Experiment gives AlAs (F-43m) a density of 3.73 g/cm³ (300 K). At the PBEsol level, NiAs-type AlAs (No. 194) shows a length of lattice vector a of 3.737 angstrom, a c lattice constant of 5.974 angstrom, a mass per unit volume of 4.684 g/cm^3 and an average nearest-neighbor distance of 2.624 angstrom.